Task: estimate the PBEsol result for In5GaP5Sb [Pmm2].
Answer: formation energy -0.17 eV per atom

Task: estimate the LDA result for MgPbZnSe3 [P3m1] (remark: doubtful: it includes the strain energy of another functional's geometry).
Answer: formation energy -0.69 eV per atom